Calculated properties

According to r²SCAN, 121Sb Mössbauer spectroscopy of Pd2AuSb (P4/mmm) has a Sb isomer shift δ (vs. InSb) of -1.91 mm/s, an eQV_zz(Sb) of -0.79 mm/s, a zz component of the Sb electric-field-gradient tensor in its principal axis system of 1.79 ×10²¹ V/m² and a η of the EFG at Sb of 0.00.
At the r2SCAN+rVV10 level, 121Sb Mössbauer spectroscopy of SbH3SO4F6 (P-1) shows a Sb isomer shift δ (vs. InSb) of 10.05 mm/s, an eQV_zz(Sb) of -0.58 mm/s, a zz component of the Sb electric-field-gradient tensor in its principal axis system of 1.33 ×10²¹ V/m² and a η of the EFG at Sb of 0.86.
At the r²SCAN level, 121Sb Mössbauer spectroscopy of Nb8Ni2PdSb4 (I-42m) shows a Sb isomer shift δ (vs. InSb) of 2.27 mm/s, an eQV_zz(Sb) of 1.70 mm/s, a zz component of the Sb electric-field-gradient tensor in its principal axis system of -3.88 ×10²¹ V/m² and a η of the EFG at Sb of 0.36.
At the r²SCAN level, 121Sb Mössbauer spectroscopy of Sc3BSb (Pm-3m) shows a Sb isomer shift δ (vs. InSb) of 1.83 mm/s and an eQV_zz(Sb) of 0.00 mm/s.
At the r²SCAN level, 121Sb Mössbauer spectroscopy of GaSbO3 (Pcca) shows a Sb isomer shift δ (vs. InSb) of -6.08 mm/s, an eQV_zz(Sb) of 15.32 mm/s, a zz component of the Sb electric-field-gradient tensor in its principal axis system of -34.9 ×10²¹ V/m² and a η of the EFG at Sb of 0.31.
According to r²SCAN, 121Sb Mössbauer spectroscopy of Rh2SnSb (P21/m) has a Sb isomer shift δ (vs. InSb) of 1.31 mm/s, an eQV_zz(Sb) of -5.39 mm/s, a zz component of the Sb electric-field-gradient tensor in its principal axis system of 12.3 ×10²¹ V/m² and a η of the EFG at Sb of 0.85.
At the r2SCAN+rVV10 level, 121Sb Mössbauer spectroscopy of LaInSb2 (P4/mmm) shows a Sb isomer shift δ (vs. InSb) of -1.58 mm/s, an eQV_zz(Sb) of -13.47 mm/s, a zz component of the Sb electric-field-gradient tensor in its principal axis system of 30.7 ×10²¹ V/m² and a η of the EFG at Sb of 0.04.
At the r2SCAN+rVV10 level, the 121Sb Mössbauer spectrum of Ca3SbP (Cmcm) shows a Sb isomer shift δ (vs. InSb) of 1.44 mm/s, an eQV_zz(Sb) of -4.55 mm/s, a zz component of the Sb electric-field-gradient tensor in its principal axis system of 10.4 ×10²¹ V/m² and a η of the EFG at Sb of 0.90.
At the r2SCAN+rVV10 level, 121Sb Mössbauer spectroscopy of KSr2SbCl8 (P2/m) shows a Sb isomer shift δ (vs. InSb) of -10.83 mm/s, an eQV_zz(Sb) of -2.65 mm/s, a zz component of the Sb electric-field-gradient tensor in its principal axis system of 6.04 ×10²¹ V/m² and a η of the EFG at Sb of 0.02.
At the r2SCAN+rVV10 level, 121Sb Mössbauer spectroscopy of Y6GaSb2 (P-62m) shows a Sb isomer shift δ (vs. InSb) of 1.86 mm/s, an eQV_zz(Sb) of -0.18 mm/s, a zz component of the Sb electric-field-gradient tensor in its principal axis system of 0.41 ×10²¹ V/m² and a η of the EFG at Sb of 0.00.
At the r²SCAN level, the 121Sb Mössbauer spectrum of Ti2Pt2GaSb (I-42d) shows a Sb isomer shift δ (vs. InSb) of 2.40 mm/s, an eQV_zz(Sb) of -0.57 mm/s, a zz component of the Sb electric-field-gradient tensor in its principal axis system of 1.30 ×10²¹ V/m² and a η of the EFG at Sb of 0.00.
At the r²SCAN level, 121Sb Mössbauer spectroscopy of Hf5Sb (C2/m) shows a Sb isomer shift δ (vs. InSb) of 2.42 mm/s, an eQV_zz(Sb) of 2.23 mm/s, a zz component of the Sb electric-field-gradient tensor in its principal axis system of -5.08 ×10²¹ V/m² and a η of the EFG at Sb of 0.05.